DFT results

Calculations on a top Hf atom (originally bonded to 6 F) carrying 1 py (py = pyridine) on (100) surface of HfF4 (1.52 nm² cell) with r2SCAN+rVV10 yield a Hf Bader charge of 2.90 e, a sum of the Bader charges of the ligands of 0.17 e, an outward displacement Δz of the hafnium atom of 0.07 Å, a minimum Hf-surface bond length of 2.06 Å and a number of remaining Hf–surface bonds of 5.
With r2SCAN+rVV10, we obtain for a top Hf atom (originally bonded to 6 O) carrying 2 SCH3 (the surface has 2 H on its O atoms) on bare monoclinic HfO2(-111) (1.31 nm² cell) a Hf Bader charge of 2.62 e, a sum of the Bader charges of the ligands of -1.21 e, an outward displacement Δz of the hafnium atom of 0.05 Å, a minimum Hf-surface bond length of 2.08 Å and a number of remaining Hf–surface bonds of 5.